r2SCAN predicts that K2PdBr2F2 in Cmmm has a magnetic moment of 0.00 μB per atom.
r2SCAN+rVV10 gives ordered Hf0.5Zr0.5Se2S in Pm a magnetic moment of 0.00 μB per atom.
r2SCAN predicts that BiThN in P4/nmm has a magnetic moment of 0.00 μB per atom.
PBE0 predicts that K2NbO3(OH) in Cm has a magnetic moment of 0.00 μB per atom.